DFT-r2SCAN run on Zr2Al (I4/mcm, No. 140) finished: unscreened plasma energy of the conduction electrons = 3.78 eV, lowest principal unscreened plasma frequency = 3.43 eV, position of the lowest plasmon resonance = 6.06 eV, fraction of incident sunlight absorbed by an opaque specimen = 43 %, luminous transmittance T_lum for a 10 nm thin film = 23 %, width of the hyperbolic frequency range = 0.00 eV